the reaction Al(dmap)(CH3)2* → Al(CH3)2* + dmap* on Al/Ni-terminated NiAl(110) (dmap: 1-dimethylamino-2-propoxide) was studied in harmonic transition-state theory on optB88-vdW//rev-vdW-DF2 (remark: the same calculation in rev-vdW-DF2 missed its lab check on barriers; DFT didn't follow the whole path), where its log10 of the rate constant of the forward reaction in s⁻¹ at 200 °C equals 0.2, its log10 of the rate constant of the forward reaction in s⁻¹ at 300 °C equals 2.6, its log10 of the rate constant of the forward reaction in s⁻¹ at 400 °C equals 4.4, its 300 °C reverse rate constant per site at unit coverages, log10(k/s⁻¹) equals 5.1 and its log10 of the reaction probability per incident gas molecule at 300 °C equals -2.5.

the reaction HCOOH* → HCO* + OH* on Ru(10-15) precovered with 0.6 cymene per nm² (1.69 nm² cell, cymene: p-cymene) was studied in harmonic transition-state theory on RPBE//rev-vdW-DF2 (remark: an adsorbed state may be short-lived; the search may have missed a lower arrangement of the layer), where its log10 of the rate constant of the forward reaction in s⁻¹ at 200 °C equals 8.1, its log10 of the rate constant of the forward reaction in s⁻¹ at 300 °C equals 9.0 and its log10 of the rate constant of the forward reaction in s⁻¹ at 400 °C equals 9.7.

Within harmonic transition-state theory on rev-vdW-DF2, the reaction SiCl2N(C(CH3)(NCH3))(CH3)* → SiClN(C(CH3)(NCH3))(CH3)* + Cl* on Co/Si-terminated CoSi(100) (remark: this method missed its lab check on barriers) is found to have a log10 of the rate constant of the forward reaction in s⁻¹ at 200 °C of 5.9, a log10 of the rate constant of the forward reaction in s⁻¹ at 300 °C of 7.2, a log10 of the rate constant of the forward reaction in s⁻¹ at 400 °C of 8.1 and a 300 °C reverse rate constant per site at unit coverages, log10(k/s⁻¹) of 10.3.

Within harmonic transition-state theory on r2SCAN+rVV10//rev-vdW-DF2, the reaction star-C4* → CCC* + C* on Ni/Si-terminated NiSi(111) (star-C4: three bare carbon atoms around a fourth) (remark: the same calculation in rev-vdW-DF2 missed its lab check on barriers; the surface itself rearranges) is found to have a log10 of the rate constant of the forward reaction in s⁻¹ at 200 °C of -0.3, a log10 of the rate constant of the forward reaction in s⁻¹ at 300 °C of 2.2, a log10 of the rate constant of the forward reaction in s⁻¹ at 400 °C of 3.9 and a 300 °C reverse rate constant per site at unit coverages, log10(k/s⁻¹) of -7.9.

Within harmonic transition-state theory on RPBE//rev-vdW-DF2, the reaction SiH2I2* → SiH2I* + I* on Si-terminated IrSi(011) (axes b < a < c) (remark: it probably has a faster way to split; the saddle is mainly another motion than the bond's breaking; further bonds break past the saddle; the reactant is unbound in this method, so this means little) is found to have a log10 of the rate constant of the forward reaction in s⁻¹ at 200 °C of 11.0, a log10 of the rate constant of the forward reaction in s⁻¹ at 300 °C of 11.2 and a log10 of the rate constant of the forward reaction in s⁻¹ at 400 °C of 11.4.

the reaction CH3CH(O)CH2NC* → CH2CH(O)CH2NC* + H* on Ni-terminated δ-Ni2Si(100) (axes b < a < c) was studied in harmonic transition-state theory on RPBE//rev-vdW-DF2, where its log10 of the rate constant of the forward reaction in s⁻¹ at 200 °C equals 3.8, its log10 of the rate constant of the forward reaction in s⁻¹ at 300 °C equals 5.5, its log10 of the rate constant of the forward reaction in s⁻¹ at 400 °C equals 6.6 and its 300 °C reverse rate constant per site at unit coverages, log10(k/s⁻¹) equals 9.3.

the reaction Al(CH3CH(CH2)CH3)3Cl* + Rh(CO)2* → Al(CH3CH(CH2)CH3)2Cl* + Rh(CH3CH(CH2)CH3)(CO)2* on Al/Rh-terminated RhAl(110) was studied in harmonic transition-state theory on rev-vdW-DF2 (remark: this method missed its lab check on barriers), where its log10 of the site-normalized forward rate constant in s⁻¹ at unit coverages, 200 °C equals 5.0, its log10 of the site-normalized forward rate constant in s⁻¹ at unit coverages, 300 °C equals 6.3 and its log10 of the site-normalized forward rate constant in s⁻¹ at unit coverages, 400 °C equals 7.2.

the reaction CH3CH2CH2CH2* → CH3CH2CH2CH* + H* on Al/Ir-terminated IrAl(110) was studied in harmonic transition-state theory on r2SCAN+rVV10//rev-vdW-DF2 (remark: the same calculation in rev-vdW-DF2 missed its lab check on barriers), where its log10 of the rate constant of the forward reaction in s⁻¹ at 200 °C equals 8.3, its log10 of the rate constant of the forward reaction in s⁻¹ at 300 °C equals 9.2, its log10 of the rate constant of the forward reaction in s⁻¹ at 400 °C equals 9.9 and its 300 °C reverse rate constant per site at unit coverages, log10(k/s⁻¹) equals 7.2.

CH3C(C)CH3* → CH3C(C)CH2* + H* on Ni(111) was studied in harmonic transition-state theory on rev-vdW-DF2 (remark: this method missed its lab check on barriers), where its log10 of the rate constant of the forward reaction in s⁻¹ at 200 °C equals 5.5, its log10 of the rate constant of the forward reaction in s⁻¹ at 300 °C equals 6.7, its log10 of the rate constant of the forward reaction in s⁻¹ at 400 °C equals 7.6 and its 300 °C reverse rate constant per site at unit coverages, log10(k/s⁻¹) equals 7.2.

Within harmonic transition-state theory on r2SCAN+rVV10//rev-vdW-DF2, the reaction TiBr3* → TiBr2* + Br* on Si-terminated TiSi(210) (axes b < c < a) (remark: the same calculation in rev-vdW-DF2 missed its lab check on barriers) is found to have a log10 of the rate constant of the forward reaction in s⁻¹ at 200 °C of 6.3, a log10 of the rate constant of the forward reaction in s⁻¹ at 300 °C of 7.4, a log10 of the rate constant of the forward reaction in s⁻¹ at 400 °C of 8.1 and a 300 °C reverse rate constant per site at unit coverages, log10(k/s⁻¹) of 11.7.

Within harmonic transition-state theory on r2SCAN+rVV10//rev-vdW-DF2, the dissociation step CHNH(a) → CH(a) + NH(a) on the Si-terminated C49-TiSi2(021) slab (bulk cell with a < c < b) (remark: the same calculation in rev-vdW-DF2 missed its lab check on barriers) is found to have a log10 of the rate constant of the forward reaction in s⁻¹ at 200 °C of 6.3, a log10 of the rate constant of the forward reaction in s⁻¹ at 300 °C of 7.5, a log10 of the rate constant of the forward reaction in s⁻¹ at 400 °C of 8.3 and a 300 °C reverse rate constant per site at unit coverages, log10(k/s⁻¹) of -5.1.

the reaction W(N(CH3)2)* + O* → W(CH3NCH2)* + OH* on W(110) was studied in harmonic transition-state theory on optB88-vdW//rev-vdW-DF2 (remark: the same calculation in rev-vdW-DF2 missed its lab check on barriers), where its log10 of the site-normalized forward rate constant in s⁻¹ at unit coverages, 200 °C equals -5.2, its log10 of the site-normalized forward rate constant in s⁻¹ at unit coverages, 300 °C equals -2.1, its log10 of the site-normalized forward rate constant in s⁻¹ at unit coverages, 400 °C equals 0.0 and its 300 °C reverse rate constant per site at unit coverages, log10(k/s⁻¹) equals 3.8.

Within harmonic transition-state theory on optB88-vdW//rev-vdW-DF2, the reaction AlF3* → AlF2* + F* on Mo(321) (remark: the same calculation in rev-vdW-DF2 missed its lab check on barriers) is found to have a log10 of the rate constant of the forward reaction in s⁻¹ at 200 °C of 9.3, a log10 of the rate constant of the forward reaction in s⁻¹ at 300 °C of 9.9, a log10 of the rate constant of the forward reaction in s⁻¹ at 400 °C of 10.4, a 300 °C reverse rate constant per site at unit coverages, log10(k/s⁻¹) of 8.3 and a log10 of the reaction probability per incident gas molecule at 300 °C of 0.0.

the dissociation step Mo(NH3)(CO)(ad) → Mo(NH3)(ad) + CO(ad) on β-Mo2N(001) with mixed Mo/N termination was studied in harmonic transition-state theory on optB88-vdW//rev-vdW-DF2 (remark: the same calculation in rev-vdW-DF2 missed its lab check on barriers), where its log10 of the rate constant of the forward reaction in s⁻¹ at 200 °C equals 7.8, its log10 of the rate constant of the forward reaction in s⁻¹ at 300 °C equals 8.7, its log10 of the rate constant of the forward reaction in s⁻¹ at 400 °C equals 9.3 and its 300 °C reverse rate constant per site at unit coverages, log10(k/s⁻¹) equals 9.4.

the reaction Rh(hfac)* + H* → Rh* + Hhfac* on Rh(111) (Hhfac: hexafluoroacetylacetone (enol), hfac: hexafluoroacetylacetonate) was studied in harmonic transition-state theory on RPBE//rev-vdW-DF2 (remark: the saddle is only one stage's, and another may be higher; DFT didn't follow the whole path), where its log10 of the site-normalized forward rate constant in s⁻¹ at unit coverages, 200 °C equals 1.0, its log10 of the site-normalized forward rate constant in s⁻¹ at unit coverages, 300 °C equals 3.0, its log10 of the site-normalized forward rate constant in s⁻¹ at unit coverages, 400 °C equals 4.4 and its 300 °C reverse rate constant per site at unit coverages, log10(k/s⁻¹) equals 6.7.

the reaction SiH3CH3* → CH3* + SiH3* on Si-terminated NbSi2(10-12) was studied in harmonic transition-state theory on optB88-vdW//rev-vdW-DF2 (remark: the same calculation in rev-vdW-DF2 missed its lab check on barriers), where its log10 of the rate constant of the forward reaction in s⁻¹ at 200 °C equals -0.8, its log10 of the rate constant of the forward reaction in s⁻¹ at 300 °C equals 1.5, its log10 of the rate constant of the forward reaction in s⁻¹ at 400 °C equals 3.2, its 300 °C reverse rate constant per site at unit coverages, log10(k/s⁻¹) equals -2.2 and its log10 of the reaction probability per incident gas molecule at 300 °C equals -9.1.